Computed values

Compound & Space group & System & observed & Theory & Remark & Result \\
\hline
monoclinic CoGa2Mg & #14 & - & - & DFT-PBEsol & - & mean atomic volume 14.8 Å³ per atom \\
tetragonal ordered Sr0.75Ca0.25ClF & #99 & - & - & AFQMC on cohesion (against r2SCAN) & - & change in cohesive energy on going from DFT to auxiliary-field QMC -0.05 eV atom⁻¹ \\
Ba2VO4 & P21/c & - & - & r2SCANh & - & Eg (r2SCANh) 1.82 eV; minimum direct gap minus fundamental gap from r2SCANh 0.04 eV \\
orthorhombic GaNTi3 & #63 & - & - & DFT-r2SCAN & - & mean atomic volume 13.5 Å³ per atom \\
orthorhombic Sn3Ti2 & #64 & (1 1 1)-oriented surface & - & DFT-r2SCAN & - & γ_surf 1.05 J m-2 \\
Mn24Co5 & C2 & - & - & DFT-r2SCAN & - & modulus of rigidity 56 GPa; Young modulus 138 GPa \\
tetragonal H4Li3Pd2 & #139 & - & - & DFT-r2SCAN & - & formation enthalpy -0.36 eV atom⁻¹ \\
orthorhombic InSbSe & #62 & - & - & r2SCAN+rVV10 & - & mean atomic volume 30.4 Å³ per atom \\
Mn2FeTi3(PO4)6 & R3 & - & - & DFT-HSE06 & - & HSE06 Young's modulus 148 GPa; modulus of rigidity 56.4 GPa; bulk modulus calculated with the HSE06 hybrid functional 131 GPa \\
trigonal lithium potassium sulfate & - & - & - & DFT-HSE06 & - & calculated band gap Eg 7.35 eV \\
Mg2TaN3 & Cmc21 & - & - & the RPA on the volume (on r2SCAN's orbitals) & - & V_RPA 13.15 Å³ per atom \\
orthorhombic Ca3O7Tc2 & #36 & - & - & DFT-HSE06 & - & calculated band gap Eg 2.73 eV \\
spinel MnO4Rh2 & - & - & - & a test of r2SCAN's magnetic order (no splitting calculated) & not an altermagnet & HSE06-calculated average altermagnetic (AM) splitting of opposite-spin bands 0.000 eV \\
tetragonal LiSnZr & #129 & - & - & DFT-r2SCAN & - & mean atomic volume 20.8 Å³ per atom \\
orthorhombic AsS3Sb & #62 & (2 0 1)-oriented surface & - & r2SCAN+rVV10 & - & γ_surf 0.28 J m-2 \\
rhombohedral ordered GeTe0.5Se0.5 & #166 & - & - & DFT-HSE06 & - & calculated lowest direct bandgap 0.53 eV \\
AsTeSe2 & P1 & - & - & DFT-r2SCAN & - & bulk modulus B0 5 GPa \\
orthorhombic ordered Mg0.5Zn0.5Te & #31 & - & - & HSE06, with r2SCAN's spin-orbit correction & - & calculated bandgap of the PV cell absorber 2.45 eV \\
CsCl-type MnNi & - & double counting: fixed, kelvin: 600 & MnNi (L1_0, P4/mmm): band gap = 0 eV (a metal, no gap) & r2SCAN+DMFT at 600 K with a fixed double counting, paramagnetic & - & Eg (DMFT, paramagnetic) 0.0 eV; largest long-time local moment (z component, paramagnetic DMFT) 3.56 μ_B; largest unscreened (instantaneous) local moment along one axis within DMFT 3.71 μ_B \\
monoclinic scandium metaphosphate & #9 & - & - & r2SCAN+rVV10 & - & bulk modulus B0 49 GPa \\
cubic CoH6La2 & #225 & - & - & DFT-r2SCAN & - & density 5.74 g cm⁻³; energy above the lowest-energy combination of other phases 59 meV atom⁻¹; cohesive energy of the solid 3.51 eV atom⁻¹; Fermi-level density of states 0.34 per eV per atom \\
Fe5GaGe2 & I4/mmm & - & - & DFT-r2SCAN & - & modulus of rigidity 58 GPa; Young modulus 153 GPa \\
tetragonal Ga2Ni & #139 & - & - & r2SCAN+rVV10 & - & calculated band gap Eg 0.00 eV \\
orthorhombic Be2N3P & #36 & - & - & the RPA on formation and cohesion (on r2SCAN's orbitals) & - & cohesive energy in the random-phase approximation 5.12 eV atom⁻¹; formation energy E_f at the RPA level -1.11 eV atom⁻¹ \\
rhombohedral SbI3 & R-3 & - & density = 4.92 g/cm³ (290 K), cohesive energy = 1.73 eV per atom (heats of formation) & r2SCAN+rVV10 & - & density 5.07 g cm⁻³; energy above the lowest-energy combination of other phases -127 meV atom⁻¹; cohesive energy of the solid 2.16 eV atom⁻¹ \\
Cs2Ag2ZrTe4 & C222 & - & - & HSE06+D3 & - & calculated band gap Eg 1.84 eV \\
monoclinic GeRbS3Tl & #12 & - & - & r2SCAN+rVV10 & - & bulk modulus B0 20 GPa \\
orthorhombic CaN4Th3 & #65 & - & - & r2SCAN+rVV10 & - & magnetic moment 0.00 Bohr magnetons per atom \\
orthorhombic BPSi2 & #25 & - & - & DFT-r2SCAN & - & modulus of rigidity 99 GPa; Young modulus 233 GPa \\
tetragonal Au8Sc & #139 & - & - & DFT-r2SCAN & - & bulk modulus B0 142 GPa \\
hexagonal CuS7SiY3 & #173 & (10-10)-oriented surface & - & DFT-r2SCAN & - & E_vac − E_VBM 5.83 eV \\
alacranite (As8S9) & #13 & (1 0 -1)-oriented surface & - & r2SCAN+rVV10 & - & γ_surf 0.18 J m-2 \\